crystal; space group; system; method; remark; result
tetragonal Sc3Pd12Al; No. 123; neutral antisite Al on the Pd sublattice (site 1 of 5), 32-atom cell, chemical potentials of the pure elements; r²SCAN; -; formation energy -0.9 eV
orthorhombic Ca2IrPdZn; No. 44; -; r2SCAN-L; doubtful: it includes the strain energy of another functional's geometry; formation energy -0.6 eV per atom
L10 AuCu; P4/mmm; -; BEEF-vdW; -; density of states within about 0.4 eV of the Fermi level 0.288 states/eV per atom
Ni3Ge; -; (100) film, about 9 Å thick; HISS; -; computed band gap 0.0 eV
triclinic V3S5; No. 2; W-for-vanadium substitution (site 2 of 4), site fraction 1/12; r²SCAN; doubtful; "density of states within about 0.4 eV of the Fermi level 0.376 states/eV per atom; spin polarisation near the Fermi level 32.43 %; net spin moment of the cell 9.581 μB; largest spin moment on one atom 1.740 μB"
orthorhombic TaIrSi (001); No. 62; film 10.9 angstroms in thickness; TASK; -; density of states within about 0.2 eV of the Fermi level 0.547 states/eV per atom
tetragonal URh2Ge2 (100); No. 129; film 6.2 angstroms in thickness; PBEsol+SOC; "not the ground state; doubtful: the cell's symmetry or starting geometry may have kept it from a lower structure"; net magnetic moment 0.4 μB per atom
rhombohedral Ca4HfNb3N8; No. 166; O-for-N substitution (next to 3 Ca and 3 Nb), dopant: O, 12.5%; r²SCAN; -; density of states within about 0.4 eV of the Fermi level 0.323 states/eV per atom
orthorhombic V5Au; No. 65; -; r2SCAN+D3(BJ)-ATM; -; density of states within about 0.4 eV of the Fermi level 0.947 states/eV per atom
V2W; -; thin (10-10)-oriented layer, ≈11-Å-thick layer, film plane {211} in the underlying cubic frame, outermost V exchanged for Nb; r²SCAN; -; work function 3.5 eV
hexagonal IrAl3; No. 194; -; BLYP; -; density of states within about 0.4 eV of the Fermi level 0.232 states/eV per atom
Ca3NiIn3Ge2; P-62m; (10-10) surface, 12.6 Å film; r²SCAN; -; "mean distance to the nearest neighbour 2.868 Å; distance between the film's outermost nuclei 11.45 Å; shortest distance between two atoms 2.782 Å"
CaGeO3 perovskite; Pnma; Sn substituting for Ge, 1 in 8; PBEsol+D3(BJ); doubtful: it includes the strain energy of another functional's geometry; substitution energy 0.4 eV
MoIr2; I41/amd; -; r²SCAN; -; "lattice constant a 3.881 Å; lattice constant c 23.18 Å; density 18.28 g/cm³; mean distance to the nearest neighbour 2.717 Å; shortest distance between two atoms 2.715 Å"
orthorhombic YNiO3 perovskite (100); -; film 11.0 angstroms in thickness; HSE; -; net magnetic moment 0.2 μB per atom
HfZr2; P6/mmm; -; GGA-PBEsol; -; density of states within about 0.4 eV of the Fermi level 0.898 states/eV per atom